DFT results

Si(001)-(2×1):H surface, band of the Ge-H stretch of GeH2 bonded to two Si (the lower in wavenumber of 2 such; one mode per cell) at the reacting site before the step H* + H* → H2(g) (with one atom from each of two neighbouring top atoms that aren't dimerised (SiH-H and GeH-H); each site atom also has an outer H), 2.4 nm² surface cell | DFT (PBEsol) | harmonic wavenumber: 2003 cm-1
low-cristobalite SiO₂(101) (NH₂ coverage: 4.9 nm⁻²), band of the antisymmetric N-H stretch of NH2 bonded to Hf and Si (one mode per cell) at the reacting site after the step N-H* + HfCl4 → N-HfCl3* + HCl, 1.6 nm² surface cell | rev-vdW-DF2 (remark: such values missed their lab check in r2SCAN+rVV10; one of several forms of this termination; the product may have lower forms) | harmonic wavenumber: 3371 cm-1
β-phase Si₃N₄ (0001) surface with areal densities of 6.0 NH₂/nm² and 6.0 NH/nm², band of the N-H stretch of weakly hydrogen-bonded NH bonded to two Si (one mode per cell) at the reacting site after the step N-MoF5* + N2H4 → N-MoF4(NHNH2)* + HF (earlier: MoF6 binds at N-H and loses F as HF; one surface proton had also moved), 1.5 nm² surface cell | rev-vdW-DF2 (remark: such values missed their lab check in r2SCAN+rVV10; the product may have lower forms) | harmonic wavenumber: 3358 cm-1
wurtzite gallium mononitride (P6₃mc), N_Ga center, charge +2, Cs symmetry, local vibrational mode: the 2nd highest of 7 | RPBE at r2SCAN's lattice | harmonic wavenumber: 851 cm-1
monoclinic HfO2 (P21/c), Ba on Hf's site next to interstitial H, charge -1, C1 symmetry, local vibrational mode: the 2nd highest of 2, a bend or wag of H across its bond to O | PBEsol at r2SCAN's lattice | harmonic wavenumber: 916 cm-1
alpha-Al2O3 (R-3c), vacancy of Al next to interstitial H, charge -2, C1 symmetry, local vibrational mode: the 3rd highest of 3, a bend or wag of H across its bond to O | PBEsol at r2SCAN's lattice | harmonic wavenumber: 903 cm-1